Calculated properties

DFT-PBEsol gives diffusion of C-site N via C vacancies in B1 titanium carbide (path: the lowest for long-range travel) (remark: a rival form or path lies close; not checked against measurements) an energy barrier to migration with the cell volume changed hydrostatically by -1.5% of 4.074 eV, an energy barrier to migration with the cell volume changed hydrostatically by +1.5% of 3.691 eV, a lowest migration barrier over all orientations under -2% biaxial strain in the (001) plane of 4.120 eV, a lowest migration barrier over all orientations under +2% biaxial strain in the (001) plane of 3.284 eV, a lowest migration barrier over all orientations with uniaxial stress along [100] giving -1% strain of 3.859 eV and a lowest migration barrier over all orientations with uniaxial stress along [100] giving +1% strain of 3.754 eV.

DFT (r2SCAN) predicts that Pd migration by the interstitial mechanism in α-quartz SiO2 [P3221] (path: the lowest for long-range travel along one line, charge +1) (remark: a rival form or path lies close; the supercell may bias an open shell's anisotropy; not checked against measurements) has an energy barrier to migration with the cell volume changed hydrostatically by -1.5% of 0.360 eV, an energy barrier to migration with the cell volume changed hydrostatically by +1.5% of 0.321 eV, a hopping barrier for (001) biaxial strain of -2% of 0.398 eV, a hopping barrier for (001) biaxial strain of +2% of 0.292 eV, a lowest migration barrier over all orientations with uniaxial stress along [100] giving -1% strain of 0.360 eV and a lowest migration barrier over all orientations with uniaxial stress along [100] giving +1% strain of 0.320 eV.

DFT (r2SCAN) gives interstitial C diffusion in corundum (alumina) (path: the lowest for long-range travel, charge -2) (remark: not checked against measurements) an energy barrier to migration with the cell volume changed hydrostatically by -1.5% of 2.211 eV, an energy barrier to migration with the cell volume changed hydrostatically by +1.5% of 2.039 eV, a hopping barrier for (001) biaxial strain of -2% of 2.090 eV, a hopping barrier for (001) biaxial strain of +2% of 2.163 eV, a lowest migration barrier over all orientations with uniaxial stress along [100] giving -1% strain of 2.033 eV and a lowest migration barrier over all orientations with uniaxial stress along [100] giving +1% strain of 2.060 eV.

DFT-PBEsol gives diffusion of Co-site Ag via Co vacancies in fluorite-type cobalt disilicide [Fm-3m] (path: the lowest for long-range travel) (remark: not checked against measurements) an energy barrier to migration with the cell volume changed hydrostatically by -1.5% of 2.393 eV, an energy barrier to migration with the cell volume changed hydrostatically by +1.5% of 2.231 eV, a lowest migration barrier over all orientations under -2% biaxial strain in the (001) plane of 2.372 eV, a lowest migration barrier over all orientations under +2% biaxial strain in the (001) plane of 2.300 eV, a lowest migration barrier over all orientations with uniaxial stress along [100] giving -1% strain of 2.340 eV and a lowest migration barrier over all orientations with uniaxial stress along [100] giving +1% strain of 2.279 eV.

DFT (r2SCAN) predicts that diffusion of Mg-site Al via Mg vacancies in rock-salt magnesium oxide (path: the lowest for long-range travel, charge -1) (remark: a rival form or path lies close; not checked against measurements) has an energy barrier to migration with the cell volume changed hydrostatically by -1.5% of 2.333 eV, an energy barrier to migration with the cell volume changed hydrostatically by +1.5% of 2.137 eV, a lowest migration barrier over all orientations under -2% biaxial strain in the (001) plane of 2.415 eV, a lowest migration barrier over all orientations under +2% biaxial strain in the (001) plane of 2.046 eV, a lowest migration barrier over all orientations with uniaxial stress along [110] giving -1% strain of 2.234 eV and a lowest migration barrier over all orientations with uniaxial stress along [110] giving +1% strain of 2.133 eV.

DFT-PBEsol predicts that diffusion of Ag-site Ni via Ag vacancies in fcc silver (path: the lowest for long-range travel) (remark: a rival form or path lies close; this method missed its lab check) has an energy barrier to migration with the cell volume changed hydrostatically by -1.5% of 1.057 eV, an energy barrier to migration with the cell volume changed hydrostatically by +1.5% of 0.985 eV, a lowest migration barrier over all orientations under -2% biaxial strain in the (111) plane of 1.038 eV, a lowest migration barrier over all orientations under +2% biaxial strain in the (111) plane of 0.948 eV, a lowest migration barrier over all orientations with uniaxial stress along [100] giving -1% strain of 0.999 eV and a lowest migration barrier over all orientations with uniaxial stress along [100] giving +1% strain of 0.969 eV.

DFT (r2SCAN) predicts that interstitial H diffusion in rhombohedral lanthanum aluminate [R-3c] (path: the lowest for long-range travel within one plane, charge -1) (remark: rough, as the host's stress is far from linear; a rival form or path lies close; not checked against measurements) has an energy barrier to migration with the cell volume changed hydrostatically by -1.5% of 1.213 eV, an energy barrier to migration with the cell volume changed hydrostatically by +1.5% of 0.986 eV, a hopping barrier for (001) biaxial strain of +2% of 0.553 eV and a lowest migration barrier over all orientations with uniaxial stress along [100] giving -1% strain of 1.116 eV.

DFT-PBEsol gives diffusion of Ni-site Ge via Ni vacancies in MnP-type nickel monosilicide (path: the lowest for long-range travel along one line) (remark: a rival form or path lies close; not checked against measurements) an energy barrier to migration with the cell volume changed hydrostatically by -1.5% of 2.452 eV, an energy barrier to migration with the cell volume changed hydrostatically by +1.5% of 2.195 eV, a hopping barrier for (001) biaxial strain of -2% of 2.386 eV, a hopping barrier for (001) biaxial strain of +2% of 2.125 eV, an Em under [100] uniaxial stress at -1% strain of 2.362 eV and an Em under [100] uniaxial stress at +1% strain of 2.284 eV.

DFT (r2SCAN) gives diffusion of O-site N via O vacancies in ferroelectric orthorhombic hafnium oxide (path: the lowest for long-range travel along one line, charge -1) (remark: a change of spin could lower the barrier; a rival form or path lies close; not checked against measurements) an energy barrier to migration with the cell volume changed hydrostatically by -1.5% of 2.763 eV, an energy barrier to migration with the cell volume changed hydrostatically by +1.5% of 2.651 eV, a hopping barrier for (001) biaxial strain of -2% of 2.603 eV, a hopping barrier for (001) biaxial strain of +2% of 2.777 eV, an Em under [100] uniaxial stress at -1% strain of 2.686 eV and an Em under [100] uniaxial stress at +1% strain of 2.731 eV.

DFT (r2SCAN) predicts that interstitial H diffusion in calcium fluoride (CaF₂) [Fm-3m] (path: the lowest for long-range travel, charge -1) (remark: a rival form or path lies close; not checked against measurements) has an energy barrier to migration with the cell volume changed hydrostatically by -1.5% of 0.624 eV, an energy barrier to migration with the cell volume changed hydrostatically by +1.5% of 0.550 eV, a lowest migration barrier over all orientations under -2% biaxial strain in the (001) plane of 0.636 eV, a lowest migration barrier over all orientations under +2% biaxial strain in the (001) plane of 0.467 eV, a lowest migration barrier over all orientations with uniaxial stress along [110] giving -1% strain of 0.588 eV and a lowest migration barrier over all orientations with uniaxial stress along [110] giving +1% strain of 0.564 eV.

DFT-PBEsol gives diffusion of Ta-site Mo via Ta vacancies in bcc tantalum (path: the lowest for long-range travel) (remark: this method missed its lab check) an energy barrier to migration with the cell volume changed hydrostatically by -1.5% of 1.310 eV, an energy barrier to migration with the cell volume changed hydrostatically by +1.5% of 1.275 eV, a lowest migration barrier over all orientations under -2% biaxial strain in the (110) plane of 1.272 eV, a lowest migration barrier over all orientations under +2% biaxial strain in the (110) plane of 1.199 eV, a lowest migration barrier over all orientations with uniaxial stress along [100] giving -1% strain of 1.300 eV and a lowest migration barrier over all orientations with uniaxial stress along [100] giving +1% strain of 1.289 eV.

DFT (r2SCAN) predicts that interstitial Cl diffusion in rutile germanium dioxide (path: the lowest for long-range travel along one line, charge +1) (remark: a rival form or path lies close; not checked against measurements) has an energy barrier to migration with the cell volume changed hydrostatically by -1.5% of 0.685 eV, an energy barrier to migration with the cell volume changed hydrostatically by +1.5% of 0.804 eV, a hopping barrier for (001) biaxial strain of -2% of 0.427 eV, a hopping barrier for (001) biaxial strain of +2% of 0.878 eV, a lowest migration barrier over all orientations with uniaxial stress along [100] giving -1% strain of 0.715 eV and a lowest migration barrier over all orientations with uniaxial stress along [100] giving +1% strain of 0.783 eV.

DFT (r2SCAN) gives diffusion of O-site Cl via O vacancies in bixbyite indium oxide [Ia-3] (path: the lowest for long-range travel, charge +3) (remark: a rival form or path lies close; not checked against measurements) an energy barrier to migration with the cell volume changed hydrostatically by -1.5% of 2.190 eV, an energy barrier to migration with the cell volume changed hydrostatically by +1.5% of 2.001 eV, a lowest migration barrier over all orientations under -2% biaxial strain in the (001) plane of 2.333 eV, a lowest migration barrier over all orientations under +2% biaxial strain in the (001) plane of 1.980 eV, a lowest migration barrier over all orientations with uniaxial stress along [110] giving -1% strain of 2.091 eV and a lowest migration barrier over all orientations with uniaxial stress along [110] giving +1% strain of 2.004 eV.

DFT-PBEsol predicts that interstitial O diffusion in face-centered cubic aluminum (path: the lowest for long-range travel) (remark: this method missed its lab check) has an energy barrier to migration with the cell volume changed hydrostatically by -1.5% of 1.056 eV, an energy barrier to migration with the cell volume changed hydrostatically by +1.5% of 1.024 eV, a lowest migration barrier over all orientations under -2% biaxial strain in the (111) plane of 1.042 eV, a lowest migration barrier over all orientations under +2% biaxial strain in the (111) plane of 0.976 eV, a lowest migration barrier over all orientations with uniaxial stress along [100] giving -1% strain of 1.012 eV and a lowest migration barrier over all orientations with uniaxial stress along [100] giving +1% strain of 1.020 eV.

DFT (r2SCAN) predicts that Sn migration by the interstitial mechanism in β-Si3N4 [P63/m] (path: the lowest for long-range travel along one line, charge +2) (remark: not checked against measurements) has an energy barrier to migration with the cell volume changed hydrostatically by -1.5% of 0.087 eV, an energy barrier to migration with the cell volume changed hydrostatically by +1.5% of 0.077 eV, a hopping barrier for (001) biaxial strain of -2% of 0.107 eV, a hopping barrier for (001) biaxial strain of +2% of 0.062 eV, an Em under [100] uniaxial stress at -1% strain of 0.086 eV and an Em under [100] uniaxial stress at +1% strain of 0.079 eV.

DFT (r2SCAN) predicts that interstitial Sn diffusion in A-type lanthanum oxide (path: the lowest for long-range travel within one plane, charge 0) (remark: not checked against measurements) has an energy barrier to migration with the cell volume changed hydrostatically by -1.5% of 0.691 eV, an energy barrier to migration with the cell volume changed hydrostatically by +1.5% of 0.644 eV, a hopping barrier for (001) biaxial strain of -2% of 0.500 eV, a hopping barrier for (001) biaxial strain of +2% of 0.821 eV, a lowest migration barrier over all orientations with uniaxial stress along [100] giving -1% strain of 0.570 eV and a lowest migration barrier over all orientations with uniaxial stress along [100] giving +1% strain of 0.649 eV.